DFT results

At the DFT (r2SCAN) level, NaGaH₂ [#62] shows an average E_des (full H₂ desorption) of 0.48 eV per molecule and a total mass fraction releasable as H₂ of 2.13 %.
According to DFT (r2SCAN), NaBaCrH6 [F-43m] has an average E_des (full H₂ desorption) of 1.15 eV per molecule and a total mass fraction releasable as H₂ of 2.77 %.